Compound	Case	Theory	Shortest bond from adsorbate O to surface Mo [Å]
SiMe3(OH) adsorbed on bare Mo(110)	coverage 0.89 per nm², intact	vdW-DF2	2.35